Q: What does HSE06 on r2SCAN+rVV10 geometries give for polar orthorhombic (Pca21) ZrO2 with Sn on 18.8% of the cation sites (stress-free, one quasi-random Zr26Sn6O64 cell, uniform polarization reversal with the polar and spacer layers swapping roles)?
A: The calculated energy band gap (at the transition state) is 5.59 eV.

Q: What does DFT-r2SCAN give for zinc blende Al0.67Sc0.33N with Be on 6.25% of the cation sites and compensating vacancies on 2.08% of the N sites (stress-free, one quasi-random Al29Sc16Be3N47 cell) (remark: the same calculation in HSE06 missed its lab check)?
A: The calculated energy band gap (counting any defect levels) is 1.74 eV.

Q: What does HSE06 on r2SCAN+rVV10 geometries give for wurtzite AlN ((0001) film at 0% biaxial strain) (remark: this method missed its lab check)?
A: The calculated energy band gap is 5.63 eV.

Task: estimate the DFT-PBEsol result for wurtzite GaN with Sr on 16.7% of the cation sites and Ge on 16.7% of the cation sites (stress-free, one quasi-random Ga32Sr8Ge8N48 cell) (remark: the same calculation in HSE06 missed its lab check).
Answer: calculated energy band gap (counting any defect levels) 0.63 eV

Q: What does DFT-r2SCAN give for polar o-ZrO2 co-doped on the cation sublattice with Sc (12.5%) and Nb (12.5%) (fully relaxed, single Zr24Sc4Nb4O64 SQS) (remark: not checked against measurements)?
A: The calculated energy band gap (counting any defect levels) is 3.50 eV.

Task: estimate the DFT-PBEsol result for tetragonal (P42/nmc) ZrO2 with Sr on 3.12% of the cation sites and compensating vacancies on 1.56% of the O sites (clamped to the polar phase's (001) plane at +1% biaxial strain, in its own lowest orientation, one quasi-random Zr31SrO63 cell) (remark: not checked against measurements; the tetragonal cell is distorted, and is tetragonal only on average).
Answer: calculated energy band gap (counting any defect levels) 4.01 eV

Task: estimate the DFT-HSE06 result for Be-doped m-Hf0.5Zr0.5O2 (P21/c), 3.12 cat% Be, with 1.56% compensating O vacancies (fully relaxed, single Zr16Hf15BeO63 SQS) (remark: not checked against measurements).
Answer: calculated energy band gap (counting any defect levels) 5.32 eV

Q: What does DFT-PBEsol give for Al0.75Sc0.25N in the zinc blende structure with compensating vacancy concentrations of 4.17% on the cation sublattice and 4.17% on the nitrogen sublattice (fully relaxed, single Al34Sc12N46 SQS) (remark: the same calculation in HSE06 missed its lab check)?
A: The calculated energy band gap (counting any defect levels) is 0.97 eV.

Q: What does HSE06 on r2SCAN+rVV10 geometries give for m-phase HfO2 (P21/c) containing scandium at 3.12% and tantalum at 3.12% of all cations (fully relaxed, single Hf30ScTaO64 SQS) (remark: not checked against measurements)?
A: The calculated energy band gap (counting any defect levels) is 5.25 eV.

Task: estimate the HSE06 on r2SCAN+rVV10 geometries result for ZrO2, polar orthorhombic phase (Pca21) (+2% biaxial strain in the (111) plane of the film) (remark: not checked against measurements).
Answer: calculated energy band gap 5.50 eV

Q: What does DFT-PBEsol give for Si-doped polar orthorhombic HfO2 (Pca2₁) with Si on 6.25% of cation sites ((111) film, 0% biaxial strain, one Hf30Si2O64 SQS) (remark: not checked against measurements)?
A: The calculated energy band gap (counting any defect levels) is 4.35 eV.

Task: estimate the DD-PBE0 on r2SCAN+rVV10 geometries result for a rutile cell of 16 TiO2 formula units with 2 Ti replaced with Al and 1 O atom removed (epitaxial (100) film at a biaxial strain of -1%, most stable of the arrangements tested, Cm phase) (remark: not checked against measurements; the rutile cell can't hold a distortion that may lower it).
Answer: calculated energy band gap 3.33 eV